| compound | space group | case | method | remark | result |
|---|---|---|---|---|---|
| W3Mo2 | #69 | - | r2SCAN+rVV10 | doubtful: it includes the strain energy of another functional's geometry | ΔEf 0.01 eV atom⁻¹ |
| CsHg2GaSe4 | - | slab model of the (001) surface, about 9 Å thick (on the ordered crystal's own axes), with Cd for the outermost Hg | HSE | - | CBM depth below vacuum 3.53 eV |
| KRbAg2O4 | #38 | - | SCAN | - | ΔEf -0.85 eV atom⁻¹ |
| MgAs2P2 | P21/c | - | GW (G0W0@r2SCAN) | - | calculated Eg 0.84 eV |
| Au3Ag2In4 | #156 | neutral In_Au center (next to 4 Ag and 4 In), 36-atom cell, from the pure elements | GGA-PBEsol | - | formation energy E_f 0.39 eV |
| Ag4CuIn (110) | #123 | 6.3 Å film | HISS | doubtful: it includes the strain energy of another functional's geometry | γ_surf 0.86 J/m2 |
| NiAuTe4 | #10 | As_Au center, 1 in 4 | HSE | doubtful: it includes the strain energy of another functional's geometry | ΔE_sub 0.60 eV |
| CaMnF6 (010) | #12 | 8.6 Å film | HSEsol | doubtful: it includes the strain energy of another functional's geometry | γ_surf 0.62 J/m2 |
| YMn4Si2 | #65 | neutral Si_Mn center (6-fold site), 28-atom cell, from the pure elements | r²SCAN | doubtful: the cells may be in different spin or electronic states, so their differences needn't come from the stated change | formation energy E_f -2.27 eV |
| Ti6CSb2 (111) | #225 | 9.6 Å film | r2SCAN+D3(BJ)+SOC | - | work function φ 4.02 eV |
| FeAlGe | #131 | Cu_Fe center, 1 in 8 | SOGGA | doubtful: it includes the strain energy of another functional's geometry | ΔE_sub 0.88 eV |
| L10 AuCu | - | Si_Cu center, 1 in 16 | r²SCAN | - | a-axis length 2.900 angstrom; cell parameter along the c axis 3.469 angstrom; mean dopant-site bond length (CN = 12) 2.763 angstrom; ΔV/V (per-atom volumes) 0.415 % |